Within r²SCAN+D3(BJ), Zr2Sn3Se10 (space group C2/m) is found to have a shortest distance from Zr to its first shell of neighbours of 2.642 Å and a longest distance from Zr to its first shell of neighbours of 2.779 Å.
Within DFT-r2SCAN, Zr6CN5 (space group C2/m) is found to have a shortest distance from Zr to its first shell of neighbours of 2.272 Å and a longest distance from Zr to its first shell of neighbours of 2.341 Å.